DFT results

## O at the coincidence interface of Ir(111) with N-terminated wurtzite AlN(000-1), most stable site, one solute atom per 0.77 nm², matched at 4:3 surface cells, rotated by 30°, AlN strained by 1% and 1%
DFT-r2SCAN results
remark: an idealized interface, with no sites tried inside the AlN; a lower, rearranged form isn't counted
shortest O-Al distance from the solute: 1.90 Å
shortest O-Ir distance from the solute: 1.94 Å
shortest O-N distance from the solute: 2.39 Å
atoms-in-molecules (AIM) charge of the O solute atom: -1.06 e
V_Voronoi of the O solute: 9.8 Å3

## Σ3 (112)[1-10] symmetric tilt grain boundary in CsCl-type NiAl with interstitial O, most stable site, solute coverage of 1 atom per 0.80 nm²
DFT-r2SCAN results
shortest O-Al distance from the solute: 1.79 Å
shortest O-Ni distance from the solute: 1.96 Å
atoms-in-molecules (AIM) charge of the O solute atom: -1.75 e
V_Voronoi of the O solute: 8.7 Å3

## interstitial O at the Σ3 (112)[1-10] symmetric tilt grain boundary in L12 Al3Sc, most stable site, solute coverage of 1 atom per 1.64 nm²
DFT-r2SCAN results
shortest O-Al distance from the solute: 1.82 Å
shortest O-Sc distance from the solute: 2.08 Å
atoms-in-molecules (AIM) charge of the O solute atom: -1.75 e
V_Voronoi of the O solute: 11.8 Å3

## Σ3 (112)[1-10] symmetric tilt grain boundary in CsCl-type RuAl with interstitial O, most stable site, solute coverage of 1 atom per 0.87 nm²
DFT-r2SCAN results
remark: the host has moments that may be an artifact
shortest O-Al distance from the solute: 1.80 Å
shortest O-Ru distance from the solute: 2.21 Å
atoms-in-molecules (AIM) charge of the O solute atom: -1.51 e
V_Voronoi of the O solute: 9.0 Å3

## interstitial O at the coincidence interface of Al-terminated θ-CuAl2(001) with O-terminated α-quartz SiO2(0001), solute at its lowest-energy site, one per 1.08 nm², with SiO2 strained 3.5% and -0.4% to fit a 3:5 surface-cell match at 15° rotation
DFT-r2SCAN results
remark: an idealized interface, with no sites tried inside the SiO2; the partner has distorted
shortest O-Al distance from the solute: 1.78 Å
atoms-in-molecules (AIM) charge of the O solute atom: -1.80 e
V_Voronoi of the O solute: 13.8 Å3

## interstitial O segregated to the Al3Sc(111)/WC-structured TaN(0001) interface with Ta termination of the TaN, solute at its lowest-energy site, one per 0.87 nm², with TaN strained -1.6% and -1.6% to fit a 1:4 surface-cell match at 0° rotation
DFT-r2SCAN results
remark: an idealized interface, with no sites tried inside the TaN
shortest O-Al distance from the solute: 1.79 Å
shortest O-Sc distance from the solute: 2.02 Å
shortest O-Ta distance from the solute: 2.22 Å
V_Voronoi of the O solute: 10.8 Å3

## O segregant at the Ti-terminated Al(111)/TiN(111) coincidence interface, solute at its lowest-energy site, one per 0.90 nm², with TiN strained -1.7% and -1.7% to fit a 13:12 surface-cell match at 16.1° rotation
DFT-r2SCAN results
remark: an idealized interface, with no sites tried inside the TiN
shortest O-Al distance from the solute: 1.84 Å
V_Voronoi of the O solute: 10.5 Å3

## oxygen incorporated interstitially at the coincidence phase boundary between (111)-oriented Al3Sc and N-terminated, (111)-oriented TiN, solute at its lowest-energy site, one per 0.87 nm², with TiN strained -3.4% and -3.4% to fit a 1:4 surface-cell match at 0° rotation
DFT-r2SCAN results
remark: an idealized interface, with no sites tried inside the TiN
shortest O-Al distance from the solute: 1.80 Å
shortest O-Sc distance from the solute: 2.07 Å
V_Voronoi of the O solute: 10.2 Å3